Calculated properties

formula, system, theory, remark, "samarium segregation energy relative to the mid-slab position, negative values favorable [eV per Sm]"
"substrate-free Hf0.5Zr0.5O2 film with a thickness of 6 cation layers, cut parallel to the (100) plane of the polar Pca21 crystal", "P along c, Hf and Zr in alternate planes, 1×2 periodicity, bare slab, doping 2 Sm_Hf and 1 V_O per 51 Å², dopant sites in the second cation plane from the face with the lower vacuum level before doping", one-shot HSE06 on r²SCAN+rVV10 orbitals and geometries, the same calculation in r2SCAN+rVV10 missed its lab check; the doped film is only metastable with the dopants in the middle; includes a rearrangement of a face with the dopants in the middle, -0.066
"substrate-free ZrO2 film with a thickness of 6 cation layers, cut parallel to the (100) plane of the polar Pca21 crystal", "c as the polar axis, adsorbate-free 1×2 supercell of area 51 Å² containing 2 Sm_Zr and 1 V_O, dopants in the first cation layer from the surface", r²SCAN+rVV10, this method missed its lab check; the doped film is only metastable; the doped film is only metastable with the dopants in the middle; includes a rearrangement of a face with the dopants in the middle, -0.713
free-standing slab model of the anatase (I41/amd) TiO2 (101) surface containing 6 cation layers, "p(2×1), clean surfaces, 2 substitutional Sm at Ti sites with 1 O vacancy per 39 Å² cell, dopants in the surface cation layer", LDA on r²SCAN+rVV10 geometries, the same calculation in r2SCAN+rVV10 missed its lab check, -0.401